Task: estimate the RPBE ΔSCF on r2SCAN+rVV10 geometries result for a Ni atom (in C10H9Ni; bonded to 4 C, and to 4 Mo of the surface) of reacted NiCp2 (split into C10H9Ni (on Mo) and H (on Mo)) on Mo(110) (clean surface) (coverage 0.89 per nm²) (remark: its lab check passed, but had no case like this; its calibration, in a metal, may not carry over; other products may be lower; less sure for a transition metal in a compound).
Answer: Ni 2p3/2 BE (vs. E_F, one-point calibration to experiment) 853.21 eV

Q: What does RPBE on r2SCAN geometries give for Y diffusion by exchange with a vacancy in titanium aluminum carbide Ti2AlC (P63/mmc) (on Al's site, paired with a vacancy of Al) (remark: not checked against measurements)?
A: The impurity–vacancy binding energy (positive if attractive) is -0.02 eV.

Task: estimate the r2SCAN+rVV10 result for an unsupported (101) nanosheet comprising 8 cationic layers of orthorhombic Pca21-Hf0.5Zr0.5O2 (polar axis c, Hf and Zr in alternate planes, with 3 NH3 taken up on each face per 37 Å² cell) (remark: not checked against measurements; the bare film is only metastable; it may have no barrier to the lower form; some molecules are loosely bound and turn easily; sensitive to the arrangement of H; only metastable).
Answer: change in ionization potential relative to the bare film (from the bulk VBM, averaged over both surfaces) -1.73 eV

Task: estimate the B3LYP-D4/C-PCM result for the third transition state in the aqueous cleavage of the Si-O bond of Si(OH)F2-OSi(OH)3 (a cluster model of SiO2) by HF with HCl (3 further explicit waters, etchant at 1 mol/L, its parts already together, associative path; at this point: Si-O breaks).
Answer: Si-O bond distance (bond to the leaving group) 2.177 angstrom and abs(ν_imag) 121 cm-1

Q: What does r2SCAN+rVV10 give for the etch step (*Ge)GeF3 + *Ge-F → *Ge + *Ge + GeF4(g) (GeF4 leaving, with a neighbour's F; once the site has reacted with 2 F2) on Ge(110), with one F on each top Ge atom (1.36 nm² cell)?
A: The Ge-F distance at the transition state (a bond that the reaction forms) is 1.87 Å, the scissile Ge–F bond length in the transition structure is 2.03 angstrom and the TS bond distance of the Ge–Ge bond cleaved in the reaction is 3.30 angstrom.

Q: What does r2SCAN give for AlSb (F-43m) with Se on 6.25% of the Sb sites (1.1×10²¹ cm⁻³) (periodic array of neutral dopants, at the undoped r2SCAN+rVV10 lattice, no spin-orbit coupling) (remark: not checked against measurements; the sampled k-points may miss some valleys)?
A: The Fermi energy measured from the bottom of the conduction band is 0.239 eV.

Q: What does LC-ωPBE-D3(BJ)/SMD//B3LYP-D4 give for the wet-etch reaction in which aqueous OH⁻ breaks the Si-Si bond of silicon modeled as a SiH(SiH3)2-SiH3 cluster (3 further explicit waters, etchant at 1 mol/L, associative path) (remark: this method missed its lab check; the change with temperature is unreliable)?
A: The log10(k_Eyring/s⁻¹) per bond at 80 °C with 1 mol/L etchant is 0.3.

Task: estimate the RPBE on r2SCAN geometries result for amorphous Ir45Ta55 with one Ta atom replaced by In (mean over sites) (remark: not checked against measurements; a learned potential made the glass; only 2 sites gave a value).
Answer: substitution energy relative to bulk In and bulk Ta 1.40 eV

Q: What does r2SCAN on HSE06 geometries give for Hf on Al's site next to a vacancy of Al in alpha-Al2O3 (R-3c) (charge +2, spin 2, about C1 symmetry, nucleus: O with 4 Al at 1.87 to 1.98 Å, 4.84 Å from the atom with the most spin) (remark: the ground state is unsure)?
A: The ¹⁷O quadrupolar coupling constant C_Q is 3.06 MHz and the net unpaired spin inside the atomic Voronoi polyhedron is 0.144 electrons.

Task: estimate the r2SCAN+rVV10 result for Co_n (n = 6) on an α-cristobalite SiO2(101) slab with 4.9 surface Si-H bonds per nm² (lowest form found, unreacted with the surface) (remark: this method missed its lab check; may include a change of the surface itself; rests on an intact structure that is metastable against reacting with the surface).
Answer: E_detach (one atom to an isolated adatom) 3.94 eV

Q: What does r2SCAN give for F on O's site next to Si on Ge's site in α-quartz GeO2 (P3121) (charge +1, C1 symmetry, atom: the defect's F, with 1 Si, 6 O and 1 Ge as neighbours)?
A: The largest principal self-force constant with all other atoms frozen is 33.9 eV/Å², the on-site force constant along the intermediate principal axis (all other atoms fixed) is 3.79 eV/Å² and the on-site force constant along the softest direction (all other atoms fixed) is 3.19 eV/Å².

Q: What does r2SCAN on HSE06 geometries give for Ba on Hf's site next to S on O's site in monoclinic HfO2 (P21/c) (charge -1, spin 1/2, on the O site with 3 Hf at a mean 2.08 Å, about C1 symmetry, nucleus: S with 2 O at 2.31 to 2.54 Å, 3 Hf at 2.45 to 2.71 Å and 1 Ba at 2.97 Å, part of the defect and with the most spin) (remark: this charge is never the stable one)?
A: The quadrupole coupling constant (QCC) eQV_zz/h for sulfur-33 is -28.2 MHz and the net unpaired spin inside the atomic Voronoi polyhedron is 0.550 electrons.

Task: estimate the r2SCAN ΔSCF result for a Ga atom (neighbours O at 1.79, 1.80, 1.85 and 1.87 Å; nearest metal Zn at 3.21 Å; 2.52 Å from the defect) at interstitial H (charge +1; as a hydroxyl; nearest metals Zn at 2.5 Å, Ga at 2.5 Å, Zn at 2.6 Å, Zn at 2.9 Å and Zn at 3.1 Å) in amorphous Ga-Zn mixed oxide with a molar Ga-to-Zn ratio of 1:2 (remark: not checked against measurements; a learned potential made the glass; without the cell's charged background, about 0.2 eV higher per unit of positive charge).
Answer: gallium 2p core-level binding energy minus its mean value in the film without defects 0.10 eV

Task: estimate the HSE06-D3(BJ) on r2SCAN+rVV10 geometries result for one Br atom on free-standing graphene with a six-atom hole (one ring) whose 6 rim atoms each carry one H (at the transition state for passing through) (remark: the spin state depends on the k-mesh).
Answer: net spin magnetisation 1 Bohr magnetons

Q: What does DD-RSH-CAM give for interstitial Ar (Ar_i) in indium aluminum arsenide In3AlAs4 (P-43m) (an ordered alloy)?
A: The nearest-neighbour distance d_NN of Ar (neighbour: In), charge +2 is 2.81 angstrom.

Task: estimate the r2SCAN result for Mo diffusion by exchange with a vacancy in W (Pm-3n) (on W's site, paired with a vacancy of W) (remark: this method missed its lab check on differences between solutes).
Answer: activation energy of diffusion with equilibrium vacancies 6.69 eV and Q at fixed vacancy concentration 2.93 eV

Task: estimate the PBEsol result for interstitial Fe (Fe_i) in cubic Y2O3 (in the lowest form on its migration path) (remark: not checked against measurements).
Answer: charge-state +3 relaxation volume, Fermi level pinned to the valence band edge 15.3 Å3 and V_rel (q = +3, E_F = CBM) 27.6 Å3

Q: What does harmonic transition-state theory on RPBE//rev-vdW-DF2 give for the reaction SiCl4* → SiCl3* + Cl* on Ni/Si-terminated NiSi(111) precovered with 6.9 Cl per nm² (1.16 nm² cell) (remark: the saddle has no imaginary mode on a rigid slab; the saddle is mainly another motion than the bond's breaking; may be too fast, as any rise to the separated fragments isn't counted; the reactant is unbound in this method, so this means little)?
A: The log10(k_1/s⁻¹), forward step, T = 200 °C is -19.1, the log10(k_1/s⁻¹), forward step, T = 300 °C is -13.7 and the log10(k_1/s⁻¹), forward step, T = 400 °C is -9.9.

Task: estimate the HSE06-D3(BJ) on r2SCAN+rVV10 geometries result for a bilayer of GaSe-type In2SeTe (Te-In-In-Se from the bottom) on GaSe-type In2SeTe (Se-In-In-Te from the bottom) in AbbA AbbA stacking (sites lettered from the bottom, anions in capitals) (remark: not checked against measurements; sensitive to the layer spacing, which this method didn't relax).
Answer: relative stacking energy (AbbA BccB set to zero) 161.95 meV per unit cell

Task: estimate the r2SCAN result for Pt incorporated on the Ni sublattice (PtNi) in nickel silicide Ni3Si (Pm-3m) (rich limits set by the pure elements or spontaneous vacancies, ignoring other compounds) (remark: not checked against measurements).
Answer: heat of solution of bulk platinum at the Ni-rich limit 0.17 eV and heat of solution of bulk platinum at the Si-rich limit -0.41 eV

Q: What does HSE06-D3(BJ)//r2SCAN+rVV10 give for the etch step (*N)2(*NH)Si(OH) + H2O(g) + H2O(g) → (*N)(*NH)Si(OH)2 + *NH + H2O(g) (H2O breaking the Si-N back bond (to *N), with a second H2O as the proton's relay) on β-Si3N4(0001) with 6.0 OH and 6.0 NH per nm² (1.50 nm² cell) (remark: one edge is a state of the slab's back; the surface is metastable, as it has a lower form)?
A: The calculated initial thin-slab band gap including surface states is 5.02 eV, the slab valence band maximum (VBM) including surface states, relative to vacuum, before reaction is -7.26 eV, the energy of the lowest unoccupied state of the initial slab, referenced to vacuum is -2.24 eV, the calculated thin-slab band gap including surface states after the reaction step and removal of any gaseous product is 5.05 eV, the E_HOMO − E_vac of the slab (after the step, any gaseous product desorbed) is -6.91 eV and the position of the slab's lowest empty electronic level after the step and loss of any gaseous product (vacuum level set to zero) is -1.86 eV.

Task: estimate the r2SCAN result for an O atom (bonded to 4 In; 1.88 Å from the defect) at an O vacancy with one H 3.1 Å away (charge -1; as H on metal; the missing O was bonded to 4 In; the metals nearest to the vacant site are In at 1.7 Å, In at 1.9 Å, In at 2.2 Å, In at 3.1 Å and In at 3.7 Å) in amorphous In-Ga-Zn oxide (In:Ga:Zn = 10:1:1) (remark: not checked against measurements; a learned potential made the glass; it may ionize in a larger cell; metals trap two of the electrons, and in HSE06 such forms are almost never as stable as charge +1; without the cell's charged background, about 0.2 eV higher per unit of positive charge; with the core hole its sign may differ).
Answer: O 1s binding energy shift without final-state effects, relative to the O average in the defect-free film 0.08 eV and initial-state O 1s core-level binding energy shift relative to the same atom in the defect-free structure 0.35 eV

Q: What does PBEsol give for the nonpolar orthorhombic Pbcn polymorph of Hf0.5Zr0.5O2 at cation fractions of 3.12% Zn and 3.12% W (stress-free, one quasi-random Hf15Zr15ZnWO64 cell) (remark: not checked against measurements)?
A: The shortest edge length of the pseudo-cubic unit cell is 4.932 angstrom, the middle pseudocubic lattice parameter is 5.190 angstrom and the longest pseudocubic lattice constant is 5.690 angstrom.

Task: estimate the r2SCAN + Kubo-Greenwood on PBEsol geometries result for Co randomly substituted for Si in cobalt silicide Co2Si (Pnma) (12.0 per 100 lattice sites, or 36% of the Si sites, begun with parallel moments, atoms at rest, averaged over directions, two spin channels in parallel) (remark: may be somewhat high, as the method gives the perfect crystal a resistivity too; spin mixing could raise it; unreliable and perhaps mostly an artifact, as the method gives even the perfect crystal a sizable resistivity; the host has few or slow carriers, so it may be off severalfold; functionals differ widely on it; any ferromagnetism of this host is weak, and may not be real; this functional tends to overestimate metals' moments).
Answer: residual resistivity ρ_0 65.1 μΩ cm and specific residual resistivity of the defects ρ_0/c 5.4 μΩ cm per % of sites